Computed values

[r2SCAN meta-GGA] HfTaCN (P3m1), B_C, 1/9 substitution: ΔE_sub = 0.95 eV
[HSE06 hybrid DFT] La2BiO2 (I4/mmm), V substituting for La, 1 in 10: ΔE_sub = 3.36 eV
[HSE06 hybrid DFT] L12 TiAl3 (Pm-3m), Ta substituting for Ti, 1 in 8 (remark: doubtful): ΔE_sub = 0.85 eV
[DFT (PBEsol)] cubic NbC, Al_Nb, 1/27 substitution (remark: doubtful): ΔE_sub = 1.74 eV
[PET-MAD-S 1.6 (machine-learned potential)] CaRh4As3 (P4/mmm), P substituting for As (8-fold site), 1 in 12: ΔE_sub = -0.73 eV
[r2SCAN+rVV10] ullmannite-type IrSbSe, Fe_Ir, 1/8 substitution (remark: doubtful: it includes the strain energy of another functional's geometry): ΔE_sub = 1.48 eV
[HSE06 hybrid DFT] LaPt4Al3 (R-3m), Sn substituting for Al (8-fold site), 1 in 21: ΔE_sub = 2.33 eV
[DFT (PBEsol)] Cr-Ni compound CrNi₅ (P-62m), Al_Ni (next to 3 Cr and 9 Ni), 1/30 substitution: ΔE_sub = -0.84 eV
[DFT (PBEsol)] Ba2LaRuO6 (P-1), Hf substituting for La, 1 in 4 (remark: not the ground state): ΔE_sub = -1.42 eV
[r2SCAN meta-GGA] GaSn₂Sb (gallium tin antimonide) (I-42d), Pb_Ga, 1/8 substitution: ΔE_sub = 0.78 eV
[PET-OMat-S (machine-learned potential)] Nb-W-Mo compound NbW₂Mo (F-43m), Ti_W (next to 4 Mo and 4 W), 1/16 substitution: ΔE_sub = -0.02 eV
[DFT (PBEsol)] zinc-blende InP (F-43m), Be substituting for In, 1 in 16 (remark: doubtful): ΔE_sub = 0.58 eV
[r2SCAN meta-GGA] Ti-Sn compound Ti₃Sn (Pm-3m), Cd_Sn, 1/8 substitution: ΔE_sub = 1.24 eV
[r2SCAN meta-GGA] CrB-type NbB, Zn_Nb, 1/14 substitution: ΔE_sub = 3.28 eV
[r2SCAN meta-GGA] SnB₂TiO₆ (R-3), vanadium on the Ti site, 1/4 substitution (remark: doubtful: the run may have ended in a false, metastable or unconverged electronic or spin state): ΔE_sub = 2.57 eV
[MACE-MPA-0 (machine-learned potential)] IrAl3 (Pnma), Ge substituting for Al (site 1 of 2), 1 in 24: ΔE_sub = 0.81 eV
[r2SCAN meta-GGA] Cd₇STe₆ (R3m), Al_Cd (site 5 of 7), 1/21 substitution: ΔE_sub = 0.53 eV
[HSE06 hybrid DFT] Sc3InAl2N6 (Pm), Zr substituting for Sc (site 2 of 3), 1 in 6 (remark: doubtful: it includes the strain energy of another functional's geometry): ΔE_sub = 1.30 eV
[r2SCAN+SOC] Ru₃Al₂B₂ (ruthenium aluminum boride) (Cmmm), Ga_Al, 1/10 substitution (remark: doubtful: it includes the strain energy of another functional's geometry): ΔE_sub = 0.94 eV
[r2SCAN meta-GGA] Pd₂F₅ (palladium fluoride) (P-1), O_F (site 2 of 3), 1/20 substitution (remark: doubtful: it includes the strain energy of another functional's geometry): ΔE_sub = 1.80 eV
[r2SCAN meta-GGA] In₂Al₂PAs₃ (Amm2), Ge_As (site 1 of 2), 1/12 substitution: ΔE_sub = 1.84 eV
[rev-vdW-DF2] Hf₂TiS₂Se₄ (P-3m1), Nb_Hf, 1/8 substitution (remark: doubtful: it includes the strain energy of another functional's geometry): ΔE_sub = 1.63 eV
[DFT (PBEsol)] Ni-Au compound NiAu₃ (P4/mmm), Li_Au (next to 12 Au), 1/24 substitution: ΔE_sub = -1.31 eV
[PET-OMat-S (machine-learned potential)] Ba2Pt3AuGa4 (P-4m2), Al substituting for Pt (4-fold site), 1 in 12: ΔE_sub = 1.06 eV
[r2SCAN meta-GGA] cubic BaMoO₃, As_O, 1/24 substitution (remark: doubtful: the cell's symmetry or starting geometry may have kept it from a lower structure): ΔE_sub = 7.12 eV
[DFT (PBEsol)] Hf₃Ta₂NbC₆ (hafnium tantalum niobium carbide) (P3m1), Ti_Hf (site 2 of 3), 1/9 substitution: ΔE_sub = 0.32 eV
[r2SCAN meta-GGA] eulytite (Bi₄Si₃O₁₂), Pt_Bi, 1/8 substitution: ΔE_sub = 4.52 eV
[SCAN] GeBi₄STe₆ (P-3m1), Se_Te (site 3 of 3), 1/18 substitution (remark: doubtful: it includes the strain energy of another functional's geometry): ΔE_sub = -0.21 eV
[r2SCAN meta-GGA] Ti3GeN2 (P63/mmc), C substituting for N, 1 in 16: ΔE_sub = 1.51 eV
[MACE-MPA-0+D3(BJ) (machine-learned potential)] BaLa₂ZnO₅ (barium lanthanum zinc oxide) (I4/mcm), Ga_Zn, 1/4 substitution: ΔE_sub = -0.76 eV
[SevenNet-0 (machine-learned potential)] Ca₄PBr₅ (C2/m), Sb_P, 1/4 substitution: ΔE_sub = 1.00 eV
[DFT (PBEsol)] Ca-Rh-Ir-Sn compound Ca₂RhIr₃Sn₄ (C222), As_Sn (site 2 of 3), 1/12 substitution: ΔE_sub = -0.06 eV